DFT results

According to PET-OMAD-S+D3(BJ) (machine-learned potential), rhombohedral Li8HfO6 (R-3) (-2.4% equibiaxial strain in (11-20)) has an energy relative to the unstrained cell of 6.743 meV/atom and a mean in-plane stress, positive in tension of -5.551 GPa.
At the SCAN level, LiCaMg2 (P4/mmm) (+3.6% biaxial strain in the (001) plane) (remark: doubtful) shows an energy relative to the unstrained cell of 9.133 meV/atom.
According to PBE+D3, quartz (silica) (P3221) (-3.6% [0001] uniaxial strain) has an energy relative to the unstrained cell of 5.547 meV/atom and a uniaxial stress, positive in tension of -3.918 GPa.
At the SevenNet-l3i5 (machine-learned potential) level, orthorhombic CoAg2Cu (Ama2) (-2% [010] uniaxial strain) shows an energy relative to the unstrained cell of 1.226 meV/atom and a uniaxial stress, positive in tension of -1.295 GPa.
At the PBE+D3(BJ) level, tetragonal GaAlP2 (P-4m2) (+0.75% [100] uniaxial strain) shows an energy relative to the unstrained cell of 0.451 meV/atom and a uniaxial stress, positive in tension of 0.948 GPa.
At the GFN1-xTB (tight binding) level, Ga3AlAs4 (Pmm2) (+1% uniaxial strain along [100]) shows an energy relative to the unstrained cell of 0.506 meV/atom and a uniaxial stress, positive in tension of 0.680 GPa.
According to PET-OMAD-S+D3(BJ) (machine-learned potential), orthorhombic antimony sulfobromide (Pnma) (+0.75% equibiaxial strain in (001)) has an energy relative to the unstrained cell of 0.456 meV/atom and a mean in-plane stress, positive in tension of 0.399 GPa.
According to MACE-MPA-0 (machine-learned potential), tetragonal TaNb3Co8 (P-4m2) (-2% equibiaxial strain in (001)) has an energy relative to the unstrained cell of 9.474 meV/atom and a mean in-plane stress, positive in tension of -6.111 GPa.
According to PET-OMat-S (machine-learned potential), L12 AuCu3 ((001)-plane biaxial strain: +1.6%, cell clamped out of plane) has an energy relative to the unstrained cell of 6.055 meV/atom and a mean in-plane stress, positive in tension of 4.309 GPa.
At the PBE+D3(BJ) level, rhombohedral InGaSe2 (R3m) (-2.4% equibiaxial strain in (0001)) shows an energy relative to the unstrained cell of 9.366 meV/atom and a mean in-plane stress, positive in tension of -2.378 GPa.
At the PET-OMAD-S+D3(BJ) (machine-learned potential) level, trigonal HfZrSn2S8 (P3m1) ((0001)-plane biaxial strain: +1.6%, cell clamped out of plane) shows an energy relative to the unstrained cell of 5.384 meV/atom and a mean in-plane stress, positive in tension of 2.540 GPa.
According to r2SCAN, orthorhombic LaScAl2O6 (Imm2) (+1.5% [001] uniaxial strain) has an energy relative to the unstrained cell of 2.358 meV/atom and a uniaxial stress, positive in tension of 5.107 GPa.